First-principles data

Within DFT-HSE06, a strontium substitutional on barium (Sr_Ba) in Ag2BaIn2Mg [C2/m] (1 in 4) is found to have a N(E) within ~0.4 eV of EF of 0.418 states/eV per atom.